Computed values

cyclo[CH2CH2CH2CH2CH2] adsorbed on Si-terminated tetragonal MoSi2(112) was studied in r2SCAN+rVV10//rev-vdW-DF2 (remark: the same calculation in rev-vdW-DF2 missed its lab check), where its adsorption energy (negative if bound) equals -0.44 eV and its formation energy (against CH4(g) and H2(g)) equals 3.49 eV.
The band of the antisymmetric Si-O stretch of OH bonded to Si (mixed with the bend of OH bonded to Si; motion of the slab's own bonds; one mode per cell) at the reacting site after the step O-H* + SiMe3Cl → O-SiMe3* + HCl on a-SiO₂ surface at a coverage of 4.1 OH/nm² (slab model with a cell area of 1.5 nm²) was studied in rev-vdW-DF2 (remark: not checked against measurements; one small patch, and a learned potential made the glass; the product may have lower forms), where its infrared intensity (per cell, field normal to the surface) equals 8.7 km/mol.
Within rev-vdW-DF2, one arsenic atom incorporated on the nickel sublattice of NiSi at 5.0 Å below the Ni/Si-terminated (010) face (lattice parameters b < a < c) (remark: this method missed its lab check on pure metals) is found to have a substitution energy (As taken from gaseous AsH3 minus 3/2 H2, Ni returned to ferromagnetic solid Ni) of 2.68 eV.
Within r2SCAN meta-GGA, an O atom (bonded to 3 Ga and 1 Zn; 3.11 Å from the defect) at an O vacancy holding one H (charge -1; as H on metal; the missing O was bonded to 2 Ga and 1 Zn; nearest metals Zn at 1.9 Å, Ga at 2.0 Å, Ga at 2.7 Å, Ga at 3.2 Å and In at 3.4 Å) in amorphous indium gallium zinc oxide with an atomic ratio of In:Ga:Zn = 1:3:2 (remark: such values missed their lab check; a learned potential made the glass; metals trap two of the electrons, and in HSE06 such forms are almost never as stable as charge +1) is found to have a quadrupole coupling C_Q of ¹⁷O of -0.63 MHz and a field-gradient asymmetry η of 0.58.
Within r2SCAN meta-GGA, Ir (fcc) sigma-3 (111)[1-10] symmetric tilt grain boundary containing B (replacing iridium 3.0 Å from the grain-boundary plane, one solute atom for every 0.77 nm²) (remark: this method missed its lab check; the solute relaxes over 1 Å off that site) is found to have a segregation energy from an interstitial site in bulk Ir (negative if bound) of 0.49 eV.
the gas-phase reaction V(OMe)4 + H2O → V(OH)(OMe)3 + MeOH was studied in PBE0-D3(BJ) (remark: not checked against measurements), where its reaction enthalpy at 298 K equals 13.3 kJ/mol and its reaction entropy at 298 K and 1 bar equals 18 J/(mol K).
Within DFT (PBEsol), an isolated W adatom on Cu(100) (remark: the same calculation in r2SCAN+rVV10 missed its lab check on barriers; functionals disagree on its spin) is found to have a hopping diffusion barrier in the easiest direction of 0.848 eV and a barrier for exchange with a surface atom of 0.527 eV.
Within optB88-vdW//rev-vdW-DF2, CH₂CNC* → CHCNC* + H* on Ru(10-15) (remark: the same calculation in rev-vdW-DF2 missed its lab check) is found to have an activation barrier from the adsorbed reactant of 0.95 eV.
the aqueous cleavage of the Si-N bond of Si(NH2)2(OH)-NHSiH3 (a cluster model of silicon nitride) by H2F3⁻ (3 further explicit waters, etchant at 1 mol/L, associative path) was studied in PBE0-D3(BJ)/SMD//B3LYP-D4 (remark: this method missed its lab check), where its Gibbs energy of the reactant complex relative to the separated reactants (25 °C) equals -7.8 kJ/mol, its Gibbs energy of the first transition state relative to the separated reactants (Si-F forms, 25 °C) equals 15.8 kJ/mol, its Gibbs energy of the first intermediate relative to the separated reactants (adduct, 25 °C) equals -41.3 kJ/mol, its Gibbs energy of the second transition state relative to the separated reactants (2 H transfers, 25 °C) equals -25.5 kJ/mol, its Gibbs energy of the second intermediate relative to the separated reactants (adduct, 25 °C) equals -46.4 kJ/mol and its Gibbs energy of the third transition state relative to the separated reactants (Si-F forms, 25 °C) equals -4.6 kJ/mol.
the gas-phase electron-impact dissociative ionization Pt(PF₃)₂ + e⁻ → PF₃⁺ + Pt(PF₃) + 2e⁻ was studied in PBE0-D3(BJ)//ωB97X-D3(BJ) (remark: not checked against measurements), where its thermochemical threshold energy at 0 K equals 13.15 eV.
the gas-phase dissociation IrClBr3 → IrBr3 + Cl was studied in PBE0-D3(BJ)//ωB97X-D3(BJ) (remark: not checked against measurements; a ground state's spin is unsure), where its bond dissociation energy at 0 K equals 2.33 eV.
Within CCSD(T)//ωB97X-D3(BJ), gas-phase negative ion formation via e⁻ + Si(SiH₃)Cl → Si(SiH₃) + Cl⁻ (remark: not checked against measurements) is found to have a thermochemical threshold energy at 0 K of 0.74 eV.
gaseous IrFCl3 (name: trichlorofluoroiridium) was studied in ωB97X-D3(BJ), where its lowest Hirshfeld spin population on one Cl atom equals 0.28 and its highest Hirshfeld spin population on one Cl atom equals 0.30.
the gas-phase bond fission of AsS₂ yielding AsS + S was studied in B2GP-PLYP-D3(BJ)//ωB97X-D3(BJ) (remark: not checked against measurements), where its bond dissociation energy at 0 K equals 2.59 eV.
Within r2SCAN+rVV10//rev-vdW-DF2, the reaction HF* → F* + H* on Ru/Si-terminated CsCl-type RuSi(110) (remark: not checked against measurements) is found to have a reaction energy (each species adsorbed separately) of -0.91 eV.
Within LAK + a Boltzmann-Landauer line model, a polycrystalline face-centred cubic Rh wire with a 1-nm nonconductive liner (trench twice as deep as wide, 295 K, diffuse (p = 0) walls, grain length equal to conductor width) (remark: not checked against measurements; some of the line model's inputs missed their lab checks; the functionals differ widely on the bulk resistivity) is found to have a resistance per length (8 nm wide trench) of 1820 Ω/μm, a resistance per length (10 nm wide trench) of 905 Ω/μm, a resistance per length (15 nm wide trench) of 284 Ω/μm, a resistance per length (20 nm wide trench) of 133 Ω/μm, a resistance per length (50 nm wide trench) of 15.1 Ω/μm and a resistance per length (12 nm wide trench) of 529 Ω/μm.
An O atom (neighbours Ga at 1.84 Å (which has 4 O), Zn at 1.88 Å (3 O), In at 2.15 Å (5 O); 2.98 Å from the defect) at an O vacancy (charge +2; the missing O was bonded to 1 In, 1 Ga and 1 Zn; nearest metals In at 2.2 Å, Zn at 2.2 Å, Ga at 2.8 Å, Zn at 3.1 Å and In at 3.5 Å) in InGaZnO₄ in a low-density amorphous state at 5.24 g/cm³ was studied in HSE06 ΔSCF on r2SCAN geometries (remark: not checked against measurements; a learned potential made the glass; includes a lasting rearrangement of the glass; without the cell's charged background, about 0.2 eV higher per unit of positive charge), where its core-level O 1s binding-energy shift (relative to its element's mean in the defect-free film) equals 0.48 eV.
O_i defect in amorphous In-Ga-Zn oxide, cation ratio In:Ga:Zn = 3:2:1 (peroxide site, bond lengths at q = 0: O–In 2.10 and 2.12 Å on one end, O–Zn 2.18 Å and O–In 2.21 Å on the other) was studied in HSE06 hybrid DFT (remark: a learned potential made the glass; not checked against measurements, and a related check on crystals missed; one site in one model), where its transition level above valence band (0/-2) equals 1.36 eV.
Within DFT (PBEsol), polar orthorhombic (Pca21) HfO2 with Ce on 6.25% of the cation sites (clamped to the polar phase's (001) plane at -3% biaxial strain, in its own lowest orientation, one quasi-random Hf30Ce2O64 cell) (remark: not checked against measurements) is found to have an energy relative to the polar Pca21 film of -61.4 meV per formula unit.
Within r2SCAN with HSE06 band edges, the tungsten interstitial in B3 aluminum phosphide (growth conditions chosen to minimise the dopant's formation energy, W chemical potential 0 eV referenced to the element) (remark: a lower state may be missing; not checked against measurements) is found to have a formation energy with Fermi level at valence band top (charge +2) of 1.97 eV, a formation energy with Fermi level at valence band top (charge +1) of 2.72 eV, a formation energy with Fermi level at valence band top (charge 0) of 4.07 eV and a formation energy with Fermi level in mid gap of 3.86 eV.
Ir on In's site in bixbyite In2O3 in Ia-3 (on the 8a site with 6 O neighbours at a mean 2.18 Å) was studied in DD-RSH-CAM (remark: a lower state may be missing; a further charge may be stable), where its lowest stable charge equals 0.00 e.
Within scalar-relativistic r2SCAN, an isolated pair of neutral Ti and Tl atoms (lowest electronic state found, relative to the separate atoms) (remark: not checked against measurements; r2SCAN's free Ti atom has a configuration that isn't the lowest in CCSD(T); lacks spin-orbit coupling, which matters here) is found to have an interaction energy (1.6 Å apart) of 16.81 eV, an interaction energy (1.8 Å apart) of 7.279 eV, an interaction energy (2 Å apart) of 2.434 eV, an interaction energy (2.2 Å apart) of 0.107 eV and an interaction energy (2.4 Å apart) of -0.899 eV.
tetragonal (P42/nmc) ZrO2 with Gd on 6.25% of the cation sites, Ti on 3.12% of the cation sites and compensating vacancies on 1.56% of the O sites (stress-free, one quasi-random Zr29Gd2TiO63 cell) was studied in r2SCAN+rVV10 (remark: not checked against measurements), where its mean optical permittivity equals 5.07.
Titanium interstitial at the extrinsic Frank partial in silicon (Si) in Fd-3m, No. 227 (Burgers vector 1/3⟨111⟩, line along ⟨110⟩, fault plane (111), core structure: 5/7 ring, with every atom fourfold, one defect per 15.4 Å of line) was studied in HSE06 on r2SCAN geometries (remark: the same calculation in r2SCAN missed its lab check), where its binding energy to the dislocation (positive if they attract, Fermi level 0.19 eV above the valence band) equals 0.55 eV and its binding energy to the dislocation (positive if they attract, Fermi level 0.8 eV above the valence band) equals 0.69 eV.
Within scalar-relativistic r2SCAN, a two-atom system of uncharged Zr and Nb in free space (most stable electronic state found, plus sign indicates excess positive charge on the Nb side) is found to have a dipole moment (1.3 Å apart) of -0.04 D, a dipole moment (1.4 Å apart) of -0.20 D, a dipole moment (1.5 Å apart) of -0.37 D, a dipole moment (1.6 Å apart) of -0.53 D, a dipole moment (1.8 Å apart) of -0.54 D and a dipole moment (2 Å apart) of -0.71 D.
Within r2SCAN+rVV10 with HSE06 band edges, selenium-site silicon in 2H-molybdenum diselenide in P6₃/mmc, No. 194 is found to have a transition level above valence band (0/-1) of 0.58 eV and a transition level below conduction band (0/-1) of 0.81 eV.
Within scalar-relativistic r2SCAN, an isolated pair of neutral Ne and Rb atoms (lowest electronic state found, spin-unrestricted) is found to have a net number of unpaired spins (3 Å apart) of 1.
Within scalar-relativistic Hartree-Fock, a two-atom system of uncharged Na and La in free space (lowest-energy state found, with respect to the isolated atoms) (remark: not checked against measurements) is found to have an interaction energy (0.2 Å apart) of 10790.4 eV, an interaction energy (0.25 Å apart) of 6652.5 eV, an interaction energy (0.3 Å apart) of 4421.7 eV, an interaction energy (0.35 Å apart) of 3056.3 eV, an interaction energy (0.4 Å apart) of 2151.9 eV and an interaction energy (0.45 Å apart) of 1555.8 eV.
the gas-phase reaction RuCp2 + SiF(OSiH3)3 → RuCpF + Si(OSiH3)3(cyclo[CHCHCHCHCH]) (second reactant: a molecular model of a fluoride; surface modeled: silica) was studied in ωB97M-V//ωB97X-D3(BJ) (remark: not checked against measurements), where its transition-state enthalpy at 298 K (relative to the separated reactants, singlet path, step 1 of 2) equals 227.2 kJ/mol.
Within r2SCAN+rVV10 on rev-vdW-DF2 geometries, an ordered monolayer of the carboxylic acid C11H5F17O2 (R-COOH → RCOO* + ½ H2, R = 1H,1H,2H,2H-perfluorodecyl) on adsorbate-free W(110) surface (3.54 molecules/nm², 1 per cell) (remark: not checked against measurements; a carboxylate has bent over, and binds through its carbon too) is found to have a reaction energy per molecule (from the uncoated surface and the gas, negative if favourable) of -3.05 eV.
Gallium-site nickel in α-gallium oxide in R-3c, No. 167 was studied in r2SCAN with HSE06 band edges (remark: a further charge may be stable; this method missed its lab check), where its highest stable charge equals 1 e and its lowest stable charge equals -1 e.
Within DFT (PBEsol), perovskite SrTiO₃ with 1 Ti replaced by Zr in a supercell of 4 formula units ((110)-oriented film under -2% epitaxial strain, P1 symmetry, pseudocubic axes a ≤ b, monodomain at 0 K and fixed strain) (remark: the same calculation in r2SCAN+rVV10 missed its lab check; for one orientation of the dopants; the cell is polar, so this may be a frozen ferroelectric's response; r2SCAN+rVV10 missed a lab check of how strain shifts anatase's soft mode; omits the quantum motion that keeps real SrTiO3 non-polar) is found to have a polarization induced by 1 MV/cm (normal to the film, in the softer sense) of 7.80 μC/cm² and an energy density stored at 1 MV/cm (normal to the film, in the softer sense) of 4.45 J/cm³.